We ran r²SCAN on monoclinic Pt2CuNa2O6 (C2/m) and found that its density of states effective mass for electrons is 11 m0, its effective density of states in the conduction band at 300 K is 9.5e+20 cm⁻³, its separation between the lowest conduction band and the next one of the same spin is 0.54 eV, its effective mass of holes is 26 m0, its density of states effective mass of holes is 18 m0 and its effective density of states for holes at T = 300 K is 1.9e+21 cm⁻³. We ran r²SCAN+rVV10 on monoclinic SnLi2Br4 (C2/m) and found that its density of states effective mass for electrons is 0.48 m0, its effective density of states in the conduction band at 300 K is 8.5e+18 cm⁻³, its energy separation between the two lowest conduction bands is 1.12 eV, its effective mass of holes is 0.85 m0, its density of states effective mass of holes is 3.1 m0 and its effective density of states for holes at T = 300 K is 1.3e+20 cm⁻³. When K4OSe (P21/c) is calculated with r²SCAN+rVV10, the density of states effective mass for electrons is 0.37 m0, the effective density of states in the conduction band at 300 K is 5.6e+18 cm⁻³, the energy separation between the two lowest conduction bands is 1.78 eV, the effective mass of holes is 5.9 m0, the density of states effective mass of holes is 5.1 m0 and the effective density of states for holes at T = 300 K is 2.9e+20 cm⁻³. When orthorhombic VMnO4 (Imma) is calculated with r²SCAN+U, the density of states effective mass for electrons is 3.9 m0, the effective density of states in the conduction band at 300 K is 1.9e+20 cm⁻³, the separation between the lowest conduction band and the next one of the same spin is 0.19 eV, the effective mass of holes is 4.8 m0, the density of states effective mass of holes is 9.8 m0 and the effective density of states for holes at T = 300 K is 7.7e+20 cm⁻³. We ran r²SCAN+rVV10 on rhombohedral Sc2Cs3Cl9 (R-3c) and found that its density of states effective mass for electrons is 11 m0, its effective density of states in the conduction band at 300 K is 9.4e+20 cm⁻³, its energy separation between the two lowest conduction bands is 0.00 eV, its effective mass of holes is 2.9 m0, its density of states effective mass of holes is 2.4 m0 and its effective density of states for holes at T = 300 K is 9.5e+19 cm⁻³. We ran r²SCAN on hexagonal MnCa3N3 (P63/m) and found that its density of states effective mass for electrons is 3.8 m0, its effective density of states in the conduction band at 300 K is 1.9e+20 cm⁻³, its separation between the lowest conduction band and the next one of the same spin is 1.23 eV, its effective mass of holes is 3.2 m0, its density of states effective mass of holes is 9.6 m0 and its effective density of states for holes at T = 300 K is 7.5e+20 cm⁻³. When trigonal Mn2PbRb3Br9 (P-3m1) is calculated with r²SCAN+U+rVV10, the density of states effective mass for electrons is 0.38 m0, the effective density of states in the conduction band at 300 K is 5.9e+18 cm⁻³, the separation between the lowest conduction band and the next one of the same spin is 0.62 eV, the effective mass of holes is 1.5 m0, the density of states effective mass of holes is 2.4 m0 and the effective density of states for holes at T = 300 K is 9.2e+19 cm⁻³. When rhombohedral ScAgLi2F6 (R3) is calculated with r²SCAN, the density of states effective mass for electrons is 0.67 m0, the effective density of states in the conduction band at 300 K is 1.4e+19 cm⁻³, the energy separation between the two lowest conduction bands is 1.11 eV, the effective mass of holes is 16 m0, the density of states effective mass of holes is 24 m0 and the effective density of states for holes at T = 300 K is 2.9e+21 cm⁻³. When C9H14Br2O2 (P-1) is calculated with r²SCAN+rVV10, the density of states effective mass for electrons is 9.8 m0, the effective density of states in the conduction band at 300 K is 7.7e+20 cm⁻³, the energy separation between the two lowest conduction bands is 0.05 eV, the effective mass of holes is 15 m0, the density of states effective mass of holes is 14 m0 and the effective density of states for holes at T = 300 K is 1.3e+21 cm⁻³. When rhombohedral FeCuBi2O6 (R3) is calculated with r²SCAN+U, the density of states effective mass for electrons is 1.2 m0, the effective density of states in the conduction band at 300 K is 3.1e+19 cm⁻³, the separation between the lowest conduction band and the next one of the same spin is 1.11 eV, the exchange splitting between the conduction band minima of the two spin channels is 1.77 eV, the effective mass of holes is 1.2 m0 and the density of states effective mass of holes is 5.0 m0. When monoclinic chromium(III) vanadate (C2/m) is calculated with r²SCAN+U, the density of states effective mass for electrons is 4.9 m0, the effective density of states in the conduction band at 300 K is 2.8e+20 cm⁻³, the separation between the lowest conduction band and the next one of the same spin is 0.17 eV, the exchange splitting between the conduction band minima of the two spin channels is 0.16 eV, the effective mass of holes is 1.2 m0 and the density of states effective mass of holes is 1.3 m0. When monoclinic C20H14BN (P21) is calculated with r²SCAN+rVV10, the density of states effective mass for electrons is 5.6 m0, the effective density of states in the conduction band at 300 K is 3.4e+20 cm⁻³, the energy separation between the two lowest conduction bands is 0.07 eV, the effective mass of holes is 7.7 m0, the density of states effective mass of holes is 4.5 m0 and the effective density of states for holes at T = 300 K is 2.4e+20 cm⁻³. We ran r²SCAN on monoclinic TaGaCaO5 (C2/c) and found that its density of states effective mass for electrons is 0.89 m0, its effective density of states in the conduction band at 300 K is 2.1e+19 cm⁻³, its energy separation between the two lowest conduction bands is 0.29 eV, its effective mass of holes is 3.0 m0, its density of states effective mass of holes is 5.0 m0 and its effective density of states for holes at T = 300 K is 2.8e+20 cm⁻³. We ran r²SCAN+rVV10 on orthorhombic Hf2Sb2S7 (Imm2) and found that its density of states effective mass for electrons is 2.1 m0, its effective density of states in the conduction band at 300 K is 7.8e+19 cm⁻³, its energy separation between the two lowest conduction bands is 0.51 eV, its effective mass of holes is 1.4 m0, its density of states effective mass of holes is 2.6 m0 and its effective density of states for holes at T = 300 K is 1e+20 cm⁻³. We ran r²SCAN on monoclinic calcium dihydroxide (C2/c) and found that its density of states effective mass for electrons is 0.49 m0, its effective density of states in the conduction band at 300 K is 8.7e+18 cm⁻³, its energy separation between the two lowest conduction bands is 1.38 eV, its effective mass of holes is 2.9 m0, its density of states effective mass of holes is 3.8 m0 and its effective density of states for holes at T = 300 K is 1.8e+20 cm⁻³. When triclinic HfCaLi2Cl8 (P-1) is calculated with r²SCAN+rVV10, the density of states effective mass for electrons is 3.3 m0, the effective density of states in the conduction band at 300 K is 1.5e+20 cm⁻³, the energy separation between the two lowest conduction bands is 0.29 eV, the effective mass of holes is 5.2 m0, the density of states effective mass of holes is 5.4 m0 and the effective density of states for holes at T = 300 K is 3.2e+20 cm⁻³.